Calculated properties

Task: estimate the r2SCAN+SOC result for the (010) surface of K2Li2ThS4 in C2/m (8.2 Å film) (remark: doubtful: it includes the strain energy of another functional's geometry).
Answer: surface energy 0.78 J/m2

Task: estimate the LDA result for AuAgIn(110) surface in I4mm (6.7 Å thick film) (remark: doubtful: it includes the strain energy of another functional's geometry).
Answer: surface energy 1.03 J/m2

Q: What does PET-OMat-S (machine-learned potential) give for CoNiGe(10-10) surface in P-62m (5.7 Å thick film)?
A: The surface energy is 1.76 J/m2.

Q: What does PBEsol give for Ag8In2Sn(001) surface in C2/m (12.7 Å thick film)?
A: The surface energy is 1.01 J/m2.

Task: estimate the PBEsol result for Ti2TaCo3(001) surface in Imma (5.9 Å thick film).
Answer: surface energy 2.48 J/m2

Q: What does PET-OMAD-S (machine-learned potential) give for Pt3Ge2Si2(001) surface in C2/m (5.0 Å thick film)?
A: The surface energy is 1.15 J/m2.

Task: estimate the PET-MAD-S 1.6 (machine-learned potential) result for RhPtCu4(110) surface in P4/mmm (7.7 Å thick film).
Answer: surface energy 1.94 J/m2

Q: What does LDA give for TiCuGeSi(101) surface in P4/nmm (10.0 Å thick film) (remark: doubtful: it includes the strain energy of another functional's geometry)?
A: The surface energy is 2.17 J/m2.

Q: What does PBEsol give for TaMo5(10-10) surface in P-3m1 (3.9 Å thick film)?
A: The surface energy is 3.27 J/m2.

Q: What does PBEsol give for FeGaGe(010) surface in Fddd (6.4 Å thick film)?
A: The surface energy is 1.49 J/m2.

Task: estimate the PET-OMat-S (machine-learned potential) result for the (110) surface of Ir2ZnAl in Fm-3m (8.5 Å film).
Answer: surface energy 1.92 J/m2

Task: estimate the HSE06 result for a (100)-oriented surface of Li3NbO4 (lithium orthoniobate) in I4/mmm (10.2 Å thick film).
Answer: surface energy 0.51 J/m2

Q: What does r2SCAN give for V2WB6(10-10) surface in P6/mmm (13.6 Å thick film)?
A: The surface energy is 2.57 J/m2.

Q: What does r2SCAN give for LiMnIrO6(11-20) surface in P312 (5.0 Å thick film)?
A: The surface energy is 0.80 J/m2.

Q: What does r2SCAN give for TiVZn4(110) surface in P4/mmm (7.7 Å thick film) (remark: doubtful)?
A: The surface energy is 1.44 J/m2.

Q: What does HSE06 give for SrRuPb2O6(001) surface in P21/c (16.6 Å thick film) (remark: doubtful: it includes the strain energy of another functional's geometry)?
A: The surface energy is 0.51 J/m2.